1. H/Si(100)-(2×1) with H-Si-Si-H dimers, etch step (*O)2(*SiH)SiH + HCl(g) → (*O)(*SiH)SiHCl + *OH (HCl breaking the Si-O back bond; O inserted in two of its back bonds), simulation box with 1.18 nm² in-plane area: r²SCAN+rVV10 length of the new Si-Cl bond in the product 2.08 Å, length of the new O-H bond in the product 0.97 Å
2. (0001) face of beta-Si$_3$N$_4$ carrying 6.0 OH and 6.0 NH groups per square nanometer, etch step (*N)2(*NH)SiF + HCl(g) → (*N)(*NH)SiClF + *NH (HCl breaking the Si-N back bond (to *N)), simulation box with 1.50 nm² in-plane area: r²SCAN+rVV10 (remark: the surface is metastable, as it has a lower form) length of the new Si-Cl bond in the product 2.37 Å, length of the new N-H bond in the product 1.01 Å
3. Cl-terminated Si$_{0.5}$Ge$_{0.5}$(100)-(2×1) with one Cl per dimer atom, etch step (*Ge)2(*GeCl)SiCl + HCl(g) → (*Ge)(*GeCl)SiCl2 + *GeH (HCl breaking the Si-Ge back bond), reacting Si: initial d(Si-Cl) = 2.04 Å, d(Si-Ge) = 2.38, 2.39, 2.46 Å, 2.38 Å bond broken, 1.22 nm² supercell: r²SCAN+rVV10 (remark: one random arrangement of the alloy) length of the new Si-Cl bond in the product 2.05 Å, length of the new Ge-H bond in the product 1.54 Å
4. α-quartz SiO2(0001) with 9.7 geminal silanols per nm², etch step (*O)2SiF2 + HCl(g) → (*O)SiClF2 + *OH (HCl breaking the Si-O back bond), 1.44 nm² cell: r²SCAN+rVV10 length of the new Si-Cl bond in the product 2.03 Å, length of the new O-H bond in the product 0.96 Å
5. amorphous Si$_2$N$_2$O surface bearing 1.7 NH$_2$ groups, 3.4 OH groups and 3.4 NH groups per square nanometer, etch step (*NH)(*O)SiF2 + HCl(g) → (*O)SiClF2···*NH2 (HCl adding across the Si-N back bond; once the site has reacted with 1 HF), initial-state bond distances at the Si site: 1.58 and 1.60 Å to F, 1.62 Å to O, 1.68 Å to N, surface cell of 1.18 nm²: r²SCAN+rVV10 (remark: its edge-sharing tetrahedra may be unusually reactive; one patch of a glass that a learned potential made; one site of one small amorphous model; other bonds change too; the surface is metastable, as it has a lower form) length of the new Si-Cl bond in the product 2.26 Å, length of the new N-H bond in the product 1.02 Å